Simulation summary

Q: What does r²SCAN+rVV10 give for P42/nmc-phase HfO2 whose cation sites are 9.38% Co and whose O sites are 4.69% vacant, the vacancies compensating the dopant (stress-free, one quasi-random Hf29Co3O61 cell) (remark: the tetragonal cell is distorted, and is tetragonal only on average)?
A: The mean Bader charge of Co is 1.36 e, the mean Bader charge of Hf is 2.73 e and the mean Bader charge of O is -1.36 e.

Q: What does r²SCAN+rVV10 give for Co-doped monoclinic Hf0.5Zr0.5O2 (P21/c) with Co on 6.25% of cation sites and charge-compensating vacancies on 3.12% of O sites (stress-free, one quasi-random Hf15Zr15Co2O62 cell)?
A: The mean Bader charge of Co is 1.36 e, the mean Bader charge of Hf is 2.72 e, the mean Bader charge of Zr is 2.68 e and the mean Bader charge of O is -1.35 e.

Task: estimate the r²SCAN+rVV10 result for antipolar Pbca-HfO2 with 6.25% of the host cations replaced by cobalt and 3.12% of the oxygen sites left vacant to compensate (stress-free, one quasi-random Hf30Co2O62 cell).
Answer: mean Bader charge of Co 1.36 e, mean Bader charge of Hf 2.72 e and mean Bader charge of O -1.36 e